{"compound": "amorphous InGaZnO4 (a-InGaZnO4)", "system": "O atom (bonded to 2 In and 2 Zn; 2.97 Å from the defect) at an O vacancy holding two H (charge 0; as two H on metals; the missing O was bonded to 1 In, 1 Ga and 1 Zn; nearest metals Ga at 1.8 Å, Zn at 2.2 Å, In at 2.3 Å, Zn at 2.8 Å and Ga at 3.6 Å)", "method": "r2SCAN", "remark": "such values missed their lab check; a learned potential made the glass; includes a lasting rearrangement of the glass", "¹⁷O quadrupole coupling C_Q (eQV_zz/h) [MHz]": -1.61, "asymmetry parameter η of the electric field gradient tensor": 0.84}
{"compound": "the gas-phase dissociative ionization e⁻ + TaI4 → TaI3⁺ + I + 2 e⁻", "method": "r2SCAN-D4//ωB97X-D3(BJ)", "remark": "not checked against measurements; includes a large, rough spin-orbit shift", "thermochemical threshold at 0 K [eV]": 10.07}
{"compound": "interstitial O in amorphous In-Ga-Zn oxide (In:Ga:Zn = 4:1:1)", "system": "at a site where it rests at charge 0 as a peroxide ion, with O bonded to In at 2.22 Å, In at 2.30 Å, In at 2.30 Å, and O bonded to In at 2.16 Å, In at 2.17 Å, Fermi level at the conduction band minimum, against ½O2", "method": "r2SCAN", "remark": "a learned potential made the glass; not checked against measurements, and a related check on crystals missed; a single hole may be bound too weakly; one site in one model; includes a lasting rearrangement of the glass", "energy of formation for charge state -1 [eV]": 0.31}
{"compound": "amorphous TiO2 with 4.1 OH per nm²", "system": "reaction O-H* + Hf(OiPr)4 → O-Hf(OiPr)3* + iPrOH (Hf(OiPr)4 = tetraisopropoxohafnium), 1.46 nm² cell", "method": "optB88-vdW//r2SCAN+rVV10", "remark": "not checked against measurements; includes a surface proton's move; one patch of a glass that a learned potential made; the path is probably at a poor site", "ΔE, separated reactants → adsorbed products [eV]": -2.46, "reaction energy including product desorption, relative to the separated reactants [eV]": -1.40, "ΔE, separated reactants → separated products, annealed surface [eV]": -1.94, "E_des of the gaseous product [eV]": 1.06}
{"compound": "gas-phase dissociation Zr(MeCp)2(OMe) → Zr(MeCp)2 + OCH3", "method": "r2SCAN-D4//ωB97X-D3(BJ)", "remark": "not checked against measurements", "bond dissociation energy at 0 K [eV]": 4.63}
{"compound": "gaseous POBr3", "system": "name: tribromooxophosphorus", "method": "ωB97X-D3(BJ)", "d(P–O) [Å]": 1.454, "central atom–ligand distance d(P–Br) [Å]": 2.164, "θ(Br–P–Br) [°]": 104, "angle Br-P-O [°]": 115}
{"compound": "ClO + Cl channel of gas-phase Cl2O dissociation", "method": "PBE0-D3(BJ)//ωB97X-D3(BJ)", "remark": "not checked against measurements", "bond dissociation energy at 0 K [eV]": 1.35}
{"compound": "a-InGaO (In:Ga = 1:1)", "system": "O atom (bonded to 2 In and 2 Ga; 3.37 Å from the defect) at interstitial H (charge -1; as a hydroxyl; nearest metals Ga at 2.5 Å, In at 2.7 Å, Ga at 2.8 Å, In at 3.1 Å and Ga at 3.3 Å)", "method": "LAK on r2SCAN geometries", "remark": "such values missed their lab check; a learned potential made the glass; it may ionize in a larger cell; metals trap two of the electrons, and in HSE06 such forms are almost never as stable as charge +1; includes a lasting rearrangement of the glass; the sign means little, as η is near 1", "¹⁷O quadrupole coupling C_Q (eQV_zz/h) [MHz]": 3.00}
{"compound": "a-GaZnO (Ga:Zn = 1:5)", "system": "O atom (bonded to 4 Zn; 3.18 Å from the defect) at an O vacancy (charge 0; the missing O was bonded to 1 Ga and 2 Zn; nearest metals Ga at 1.6 Å, Zn at 1.7 Å, Zn at 2.4 Å, Zn at 2.8 Å and Zn at 2.8 Å)", "method": "r2SCAN", "remark": "not checked against measurements; a learned potential made the glass; with the core hole its sign may differ", "initial-state O 1s core-level shift (CLS) from the mean O binding energy in the defect-free film [eV]": -0.34, "O 1s binding energy shift without final-state effects, relative to the same atom in the absence of the defect [eV]": -0.09}
{"compound": "O vacancy near the amorphous Al2O3/amorphous SiO2 interface", "system": "0.5 Å into the amorphous SiO2 from interface 1, total charge +1, reaction: H in the O vacancy → the vacancy + H on a nearby anion", "method": "HISS + transition-state theory with a kT/h prefactor", "remark": "one path at one site in one model; more than one step, with one saddle converged; the products have a lower arrangement; not checked against measurements", "log10 kr (s⁻¹, ZPE-corrected, T = 125 °C)": 8.8, "log10 kr (s⁻¹, ZPE-corrected, T = 400 °C)": 10.7}
{"compound": "bare α-Al2O3(0001)", "system": "surface Al atom (bonded to 3 O, and to N of the adsorbate; 0.1 Å above the adsorbate-free surface's top heavy atom) beside intact adsorbed NF3, coverage 0.73 per nm²", "method": "r2SCAN ΔSCF on r2SCAN+rVV10 geometries", "remark": "its lab check passed, but had no case like this; its calibration, in a metal, may not carry over; at best metastable, as a reacted form is lower", "aluminum 2p3/2 ionisation energy referred to the adsorbate-free surface's vacuum level after calibration against a single measured line [eV]": 78.85}
{"compound": "CF3 adsorbed on bare Mo(110)", "system": "coverage 0.89 per nm², intact", "method": "rev-vdW-DF2", "shortest C-Mo bond length between adsorbate and surface [Å]": 2.23}
{"compound": "HCHO adsorbed on Al-terminated RuAl(100)", "method": "rev-vdW-DF2", "vibrational zero-point energy change accompanying adsorption [eV]": 0.07, "Bader net charge Q_ads [e]": -1.55, "work function change upon adsorption at one adsorbate per 1.07 nm² [eV]": 0.69, "highest harmonic vibrational frequency of the adsorbate [cm-1]": 2871}
{"compound": "pre-reactive complex in the gas-phase reaction of SiCl3(CH2CH2CH3) with Si(NH2)3 to give SiCl2(CH2CH2CH3) and SiCl(NH2)3", "system": "doublet; second reactant: a molecular model of a K centre, which is a threefold Si with an unpaired electron; surface modeled: silicon nitride", "method": "ωB97M-V//ωB97X-D3(BJ)", "remark": "not checked against measurements", "relative enthalpy at 298 K (vs. separated reactants) [kJ/mol]": -20.0}
{"compound": "clean monoclinic WO3(001)", "system": "ordered monolayer of the carboxylic acid C13H10O2 (R-COOH → RCOO* + H*, R = biphenyl-4-yl, H* on a surface anion), coverage 1.84 molecules nm⁻², 1 per surface cell", "method": "optB88-vdW on rev-vdW-DF2 geometries", "remark": "not checked against measurements; protons moved, so the layer isn't quite the equation's product", "reaction energy per molecule relative to the uncoated surface and gas-phase molecules (negative = favorable) [eV]": -2.01}
{"compound": "beta-trisilicon tetranitride", "space_group": "P63/m", "system": "hydrogen interstitial paired with a substitutional titanium impurity at the silicon site, charge 0, Cs symmetry, local vibrational mode: the highest of 3, mainly a stretch of N-H", "method": "HSE06 at r2SCAN's lattice", "harmonic vibrational frequency [cm-1]": 3361}